First-principles data

According to r2SCAN+rVV10, HfZrSiPd (Pm) (on the lattice of HfZrSiGe) has a calculated band gap of 0.0 eV. According to MACE-MPA-0 (machine-learned potential), ZrPtSi2 (Pmn21) (-3% biaxial strain in the (001) plane) has an energy relative to the unstrained cell of 22.54 meV/atom and a mean in-plane stress, positive in tension of -7.393 GPa. According to HSE06, a 2D form of lead sulfide (PbS) (on the lattice of PbSe) has an electron affinity of 2.8 eV. At the PBE level, VRuO4 (Cmmm) (-1% biaxial strain in the (001) plane) shows a volume of 10 Å³/atom. At the PBEsol level, sodium tin oxide (Na₄SnO₄) (P1̄) (-1.5% uniaxial strain along [001]) shows an energy relative to the unstrained cell of 0.561 meV/atom and a uniaxial stress, positive in tension of -0.799 GPa. According to PBEsol, the Ti-W-Co-Al compound TiWCoAl₃ (Amm2) has a magnetic moment of 0.1 μB/atom. According to PBE+D3, AuInO2 (P4mm) has a density of states within about 0.2 eV of the Fermi level of 0.601 states/eV per atom and a mean Fermi velocity of 2.245 10⁵ m/s. According to PBEsol, scandium indium gallium nitride (ScIn₃Ga₂N₆) (Cm) (on the lattice of ScIn3Al2N6) has an electron effective mass of 0.14 m_e. According to HSEsol, γ-Ge₂SiN₄ has a calculated band gap of 2.9 eV. At the r2SCAN level, lithium gold nickel oxide (Li₃AuNi₂O₄) (Fddd) shows a largest spin moment on one atom of 1.400 μB. According to PBEsol, the Nb-Mo-Al compound NbMoAl₄ (F222) (at 15 GPa) has a density of states within about 0.2 eV of the Fermi level of 0.752 states/eV per atom. At the PBE level, Na₂Si₂O₅ (Ccc2) (+1% biaxial strain in the (001) plane, other dimensions held) shows an energy relative to the unstrained cell of 1.130 meV/atom and a mean in-plane stress, positive in tension of 1.558 GPa.